Simulation summary

Crystal & Case & Functional & Remark & Result \\
\hline
amorphous SiO2 with 4.1 OH per nm² & band of the antisymmetric Si-O stretch of O bonded to two Si (one mode per cell) at the reacting site before the step O-SiHCl2* + H2O → O-SiHCl(OH)* + HCl (earlier: SiHCl3 binds at O-H and loses Cl as HCl), 1.5 nm² cell & GGA-PBEsol & not checked against measurements; one small patch, and a learned potential made the glass; rough, from few k-points & IR intensity per cell summed over both in-plane directions 380 km/mol \\
(001) face of silicon (2×1 structure, rest of the surface covered with H) & band of the umbrella of GeH3 bonded to Ge (one mode per cell) at the reacting site after the step GeH4(g) → GeH3* + H* (at the two atoms of one dimer (bare Si and bare Ge)), 2.4 nm² cell & rev-vdW-DF2 & not checked against measurements; the product may have lower forms & out-of-plane IR intensity per cell 100 km/mol \\